Simulation summary

| compound | case | functional | remark | ΔETS (vs. separated reactants) [eV] | ΔE‡ (from the adsorbed state) [eV] | ΔETS = ETS(with inhibitor) − ETS(without inhibitor), best site on each surface [eV] | reaction energy to the adsorbed products, relative to the separated reactants [eV] | reaction energy from the separated reactants to the separated products [eV] |
|---|---|---|---|---|---|---|---|---|
| methylated amorphous SiO2 (a model of SiOCH), with 2.8 Si-CH3 and 1.4 OH per nm² | reaction Ru(tmm)(CO)3 → Ru(tmm)(CO)2* + CO (Ru(tmm)(CO)3 = tricarbonyl(trimethylenemethane)ruthenium) at a full inhibitor layer of benzoic acid (bound by PhCOOH + OH* → C7H5O2* + H2O; 0.7 per nm²), 1.45 nm² cell | rev-vdW-DF2//r2SCAN+rVV10 | not checked against measurements; one patch of a glass that a learned potential made; the slab may have a lower form | 1.16 | 1.71 | -0.04 | 0.83 | 1.15 |